MACE-MPA-0 (machine-learned potential) run on Co2AlSi2 (P-3m1), Li substituting for Al, 1 in 6 finished: ΔE_sub = 0.99 eV
PBEsol run on NbPdSi (Pnma), palladium-site cobalt (Co_Pd), 1/8 substitution finished: ΔE_sub = 0.05 eV
TM run on chalcopyrite ZnSiAs2, silicon-site indium (In_Si), 1/8 substitution (remark: doubtful: it includes the strain energy of another functional's geometry) finished: ΔE_sub = 0.71 eV
HSE06 run on Sr3Au9Ag2 (C2/m), gold-site zinc (Zn_Au) (8-fold site), 1/18 substitution finished: ΔE_sub = -0.10 eV
PBEsol run on hexagonal perovskite Ba5Nb4O15, niobium-site rhenium (Re_Nb) (6-fold site), 1/4 substitution finished: ΔE_sub = 4.69 eV
HSE06 run on Sc4Ir3Ni (I4/mmm), iridium-site ruthenium (Ru_Ir) (site 1 of 2), 1/12 substitution finished: ΔE_sub = 0.78 eV
r²SCAN+rVV10 run on Y2Co2Zn (P4/mbm), zinc-site lithium (Li_Zn), 1/6 substitution (remark: doubtful: it includes the strain energy of another functional's geometry) finished: ΔE_sub = -0.70 eV
MACE-MPA-0 (machine-learned potential) run on MgPtCuIn (F-43m), copper-site cobalt (Co_Cu), 1/8 substitution finished: ΔE_sub = 0.46 eV